Calculated properties

Compound, Symmetry, Case, Functional, V/N [Å³ per atom]
ordered Hf0.5Ti0.5S2, I-4m2, P = 5 GPa, PBEsol, 19.1